DFT results

indium rhodium oxide (InRhO3) (P21/c, no. 14) was studied in r2SCAN, where its formation energy equals -1.36 eV/atom.
Within r²SCAN+rVV10, α-HfW2O8 is found to have a formation energy of -2.67 eV/atom.
CaVSiO5 (P21/c, no. 14) was studied in r²SCANh, where its formation energy equals -3.11 eV/atom.
Within r²SCAN+D4, CdGe15Si16S48 (P1) is found to have a formation energy of -0.56 eV/atom.
LiIn7Si4F24 (P-43m, no. 215) was studied in PBE0, where its formation energy equals -2.69 eV/atom.
scandium zirconium nitride (ScZrN2) (R-3m, no. 166) was studied in r2SCAN, where its formation energy equals -2.10 eV/atom.
Within r2SCAN, L12 NpGa3 is found to have a formation energy of -0.43 eV/atom.
titanium vanadium oxide (TiV2O7) (Pa-3, no. 205) was studied in r²SCANh, where its formation energy equals -2.77 eV/atom.